Calculated properties

Within LAK, ZrTaC₂ (space group P2/m, no. 10) (remark: doubtful: it includes the strain energy of another functional's geometry) is found to have a formation energy of -0.86 eV/atom.
TiNiSi₄ (space group R3̄m, no. 166) was studied in r2SCAN (remark: doubtful: it includes the strain energy of another functional's geometry), where its formation energy equals -0.34 eV/atom.